Computed values

Crystal & Symmetry & Functional & Remark & CBM effective mass [m_0] \\
\hline
BaSr2CaSe3S & Pm, #6 & DFT (r2SCAN) & doubtful & 0.41 \\
Rb2K2HgP2 & R-3m & HLE17 & - & 0.39 \\